Q: What does DFT-PBEsol give for GaAlN2 (P4/mmm)?
A: The min. optical phonon freq. at Γ (imag. as negative) is 223.4 cm⁻¹, the orientation-averaged phonon thermal conductivity at 300 K is 25.12 W/m-K, the lattice contribution to the thermal conductivity normal to the c axis at 300 K is 26.66 W/m-K, the c-axis component of the lattice thermal conductivity tensor at 300 K is 22.03 W/m-K and the isotopically pure lattice thermal conductivity κ_pure at 300 K, averaged over x, y and z is 25.26 W/m-K.

Q: What does DFT-PBEsol give for the Au-Ag compound AuAg (P4/mmm) (remark: doubtful)?
A: The mean Gruneisen parameter ⟨γ⟩ (300 K) is 2.746.

Q: What does DFT-PBEsol give for Ba2PI (R-3m)?
A: The mean atomic volume is 39 Å³/atom.

Task: estimate the PET-OMat-S (machine-learned potential) result for niobium vanadium carbide (NbVC) (P3m1).
Answer: enthalpy of formation -0.4 eV/atom